Calculated properties

orthorhombic KV4O10F [Cmc21], temperature: 300, mass of: K, mass: 85.5 | Boltzmann equation in PET-MAD, on a structure that the potential relaxed and DFT didn't, with K's mass set to 85.5 | wave-like tunneling fraction of κ_L at room temperature from the Boltzmann transport equation with a machine learning potential and one element's atomic mass altered: 41.00 % | 4ph share of the total scattering rate of heat-carrying phonons at room temperature (phonon BTE with an ML potential, mass substitution on one element): 12.0 % | mean free path Λ_50 at which the normalized cumulative κ_lat reaches 0.5 (BTE with an ML potential, one element's mass modified, T = 300 K): 3.4 nm | a-axis phonon thermal conductivity κ_ph at room temperature (Boltzmann transport, machine-learned force field, one element's mass artificially changed): 0.70 W m-1 K-1 | κ_ph,b (300 K, BTE with an ML potential, modified mass for one atomic species): 1.62 W m-1 K-1 | MLIP-based κ_ph parallel to c at room temperature from the Peierls–Boltzmann equation, with one element assigned a different atomic mass: 1.55 W m-1 K-1